Computed values

formula; space group; method; result
thallium(I) orthovanadate (Tl3VO4); Imm2; hybrid DFT (HSE06); "electronic permittivity 4.95; refractive index 2.23; birefringence 0.093; reflectance below the gap 0.144; electronic polarisability 21.4 Å³ per formula unit"
V3As2O9; P4bm; hybrid DFT (HSE06); "electronic permittivity 4.25; refractive index 2.06; birefringence 0.004; reflectance below the gap 0.120; electronic polarisability 21.2 Å³ per formula unit"
Zn4MnTe5; Cm; hybrid DFT (HSE06); "electronic permittivity 7.08; refractive index 2.66; birefringence 0.006; reflectance below the gap 0.206; electronic polarisability 45.8 Å³ per formula unit"
BiMg2FeO6; R3; r2SCAN+U and HSE06; "electronic permittivity 4.77; ionic permittivity 9.89; refractive index 2.18; birefringence 0.003; reflectance below the gap 0.138; electronic polarisability 14.8 Å³ per formula unit"